Calculated properties

At the r²SCAN level, RbLiCl₂ (Cmcm) shows a total magnetic moment per atom of 0.00 μB per atom. According to r2SCAN+rVV10, NaPaKr2Cl6 (P-3m1) has a total magnetic moment per atom of 0.00 μB per atom. At the HSE06 level, Sc(CN2)F (C2/c) shows a computed minimum direct band gap of 4.93 eV, a ρ_calc of 2.47 g cm⁻³ and an E_hull (compound itself excluded from the hull) of 16 meV/atom. According to r2SCAN with independent particles and HSE06's gap, o-SiP₂ (Pnma) has an ε∞ (IPA) of 8.30, a difference in optical absorption threshold between polarizations of 0.28 eV, a photovoltaic efficiency limit for an absorber thickness of 500 nm of 13.5 % and an optical absorption coefficient α at 589 nm of 0.02 per μm. At the HSE06 level, AgTaO₃ (R-3c) shows a computed minimum direct band gap of 3.50 eV. At the phonons alone in PBEsol, at 300 K level, TiGaAl₂ (I4/mmm) shows a 300 K mean free path of conduction electrons of 14.7 nm. According to r²SCAN, SrLaAgBr6 (P-6) has a ρ_calc of 5.17 g cm⁻³, an E_hull (compound itself excluded from the hull) of 17 meV/atom and a cohesive energy Ec of 3.76 eV atom⁻¹. According to r²SCAN, Ti3O2S4 (C2/m) has an ε_inf of 10.08, a lowest optical phonon frequency of 17 1/cm, a maximum zone-center phonon frequency with LO-TO splitting of 872 1/cm, a largest principal component of the Born dynamical charge on titanium of 10.43 e and a maximum refractive index n over all polarization directions of 3.67. According to r²SCAN, ThBeAl (P-6m2) has a volume of 21.0 A^3/atom. At the r2SCAN, initial state alone level, Nb₂NO₆F (Cm) (element: O) shows an average O 1s binding energy in the initial-state approximation of 528.09 eV and a range of initial-state O 1s binding energies across sites of 6.22 eV. At the HSE06 level, NaSbO₂ (C2/c) shows a computed minimum direct band gap of 2.72 eV, a ρ_calc of 4.47 g cm⁻³ and an E_hull (compound itself excluded from the hull) of 19 meV/atom. According to r²SCAN, Li₃Lu(BO₃)₂ (P-3) has a ρ_calc of 4.34 g cm⁻³, an E_hull (compound itself excluded from the hull) of 29 meV/atom and a cohesive energy Ec of 5.98 eV atom⁻¹. At the r²SCAN level, ThRhPdH (P-6m2) shows a total magnetic moment per atom of 0.00 μB per atom. At the r2SCAN+rVV10 level, NiCrI5 (Cm) shows a total magnetic moment per atom of 0.00 μB per atom. At the r2SCAN+rVV10 level, NaSr₄TlN₂ (R-3m) shows a ρ_calc of 4.30 g cm⁻³, an E_hull (compound itself excluded from the hull) of 17 meV/atom, a cohesive energy Ec of 3.19 eV atom⁻¹ and a D(EF) of 0.29 per eV per atom. At the r2SCAN+rVV10 level, Tl₂IBr (Cmcm) shows an electron effective mass of 0.42 m_e. At the phonons alone in PBEsol, at 300 K level, Ca₂N (R-3m) shows a 300 K mean free path of conduction electrons of 29.5 nm. At the optB86b-vdW level, BaPtTe₂ (Cmcm) shows a volume of 33.0 A^3/atom. According to HSE06, Ba₂TiO₄ (I4/mmm) has a computed Eg of 3.32 eV. According to PET-MAD, Reuss's bound at 300 K (on a structure that the potential relaxed and DFT didn't), PaOsSb (F-43m) has a Reuss-averaged bulk modulus BR at room temperature (ML potential) of 130 GPa. At the PBE level, La2Ir3Ge (R-3m) shows a total magnetic moment per atom of 0.00 μB per atom. According to r²SCAN, Ba₂Au₅Al₅ (Amm2) has a highest Γ-point phonon frequency without LO–TO splitting of 374 1/cm, a lowest optical phonon frequency of 29 1/cm and a frequency ω for in-phase motion of barium and its periodic copies of 85 1/cm. According to r²SCAN, MgPd₅Al₃Si (R3m) has a total magnetic moment per atom of 0.00 μB per atom. According to r²SCAN, ThBe₂H₃ (P-3m1) has an E_form of -0.15 eV atom⁻¹.